Simulation summary

At the transition-state theory on optB88-vdW//r2SCAN+rVV10 (no better than guessing on published processes) level, the initial uptake of MoF6 after the inhibitor acetic acid (100 Pa; a layer with a one-molecule gap in each cell wherever it stays) on bare W(110) versus amorphous Si3N4 with 4.3 NH2 and 4.3 NH per nm² (precursor at 10 Pa) (remark: r2SCAN+rVV10 missed its lab check on sticking probabilities; first steps on ideal surfaces, not a film's selectivity; one patch of a glass that a learned potential made; the limits are for a further step that takes 1 s or no time; the slab has a lower form; this approach missed its lab check on selectivity; uptake on W(110) is rough) shows a log10 uptake-rate ratio, W(110) over Si3N4, at 250 °C (lower bound) of 3.1, a log10 uptake-rate ratio, W(110) over Si3N4, at 400 °C (lower bound) of 1.2, an upper bound on log10 of the uptake-rate ratio, W(110) to Si3N4, at 250 °C of 6.3 and an upper bound on log10 of the uptake-rate ratio, W(110) to Si3N4, at 400 °C of 7.5.